Calculated properties

Task: estimate the r2SCAN+rVV10 result for an isolated slab with 6 metal-atom layers built from bulk ferroelectric Pca21 HfO2 in the (011) orientation (polar c axis, 37 Å² surface cell with 3 H2O adsorbed per face and 1 H⁺ moved from the P+ face to the P− face) (remark: not checked against measurements; some molecules are loosely bound and turn easily; sensitive to the arrangement of H).
Answer: vacuum level of the positively polarized surface relative to the negatively polarized surface -0.21 eV and ionisation energy minus that of the adsorbate-free film (taken from the bulk valence band edge, mean of both sides) -0.08 eV

Task: estimate the LDA on r2SCAN+rVV10 geometries result for an isolated slab with 6 metal-atom layers built from bulk ferroelectric Pca21 ZrO2 in the (001) orientation (polar axis c, in-plane lattice relaxed, with areas as cut, with 1 × (OH⁻ added on the positive face and H⁺ added on the negative face) per 27 Å² cell) (remark: not checked against measurements; sensitive to the arrangement of H).
Answer: vacuum level of the positively polarized surface relative to the negatively polarized surface 0.03 eV

Q: What does r2SCAN+rVV10 give for the 6-cation-layer free-standing (0001) slab of hexagonal wurtzite ZnO (P63mc) ((2×2) surface cell of 36 Å², F⁻ added to the positive face and H⁺ to the negative face, 2 of each) (remark: not checked against measurements; sensitive to the arrangement of H)?
A: The vacuum level of the positively polarized surface relative to the negatively polarized surface is 2.09 eV.

Task: estimate the HSE06 on r2SCAN+rVV10 geometries result for an isolated slab with 6 metal-atom layers built from bulk ferroelectric Pca21 Hf0.5Zr0.5O2 in the (001) orientation (alternating hafnium and zirconium planes, polar direction c, 1 by 2 cell of area 53 Å² in which the positive face gains 3 OH⁻ and the negative face gains 3 H⁺) (remark: not checked against measurements; sensitive to the arrangement of H).
Answer: vacuum level of the positively polarized surface relative to the negatively polarized surface 0.72 eV

Task: estimate the r2SCAN on r2SCAN+rVV10 geometries result for the 6-cation-layer free-standing (0001) slab of hexagonal wurtzite AlN (P63mc) ((2×2) surface cell of 33 Å², Cl⁻ added to the positive face and H⁺ to the negative face, 4 of each) (remark: not checked against measurements; unsure, as the film's gap is nearly or fully closed in r2SCAN+rVV10; sensitive to the arrangement of H).
Answer: vacuum level of the positively polarized surface relative to the negatively polarized surface 5.03 eV

Q: What does PBEsol on r2SCAN+rVV10 geometries give for a free-standing (0001) film of 6 cation layers cut from wurtzite (P63mc) GaN (2×2 cell, with 3 × (NH2⁻ added on the positive face and H⁺ added on the negative face) per 35 Å² cell) (remark: not checked against measurements; sensitive to the arrangement of H)?
A: The vacuum level of the positively polarized surface relative to the negatively polarized surface is 1.40 eV.